Calculated properties

| crystal | case | method | remark | result |
|---|---|---|---|---|
| (V_N + 2H) defect near the interface of Al2O3 with the GaN(0001) substrate | N-face GaN(000-1)/Al2O3, interface no. 2, 0.9 Å on the GaN side | TASK | one site in one model; the passivant doesn't stay bonded at the defect; includes a wider rearrangement of the stack; the defect moves or rebonds away from this site; an unsure charge correction; the same calculation in HSE06 missed its lab check | (+5/+3) charge transition level above the VBM of GaN 0.06 eV |
| Ga dangling bond with three N back-bonds plus an added S atom near the interface between SiO2 and the polar faces of GaN | Ga-face GaN(0001)/SiO2, interface no. 1, 0.7 Å on the GaN side | HISS | one site in one model; one charge is only metastable; a lower structure may be missing; the passivant also bonds to other atoms; the passivant doesn't stay bonded at the defect; the defect moves or rebonds away from this site; includes a wider rearrangement of the stack; its rebonding leaves an atom further out short of a bond; its depth differs with its charge; the same calculation in HSE06 missed its lab check | (+4/+3) charge transition level above the VBM of GaN -2.04 eV |
| N vacancy with added F near the Al2SiO5/GaN(0001) interface | N-face GaN(000-1)/Al2SiO5, interface no. 2, 0.8 Å on the GaN side | HISS | one site in one model; includes a wider rearrangement of the stack; its depth differs with its charge; the same calculation in HSE06 missed its lab check | (+2/0) charge transition level above the VBM of GaN 2.89 eV |
| C_Ga defect near the interface of Si3N4 with the polar faces of GaN | Ga-face GaN(0001)/Si3N4, interface no. 1, 0.5 Å on the GaN side | HISS | one site in one model; a metastable level in HSE06; includes a wider rearrangement of the stack; the same calculation in HSE06 missed its lab check | (0/-1) charge transition level above the VBM of GaN 3.04 eV |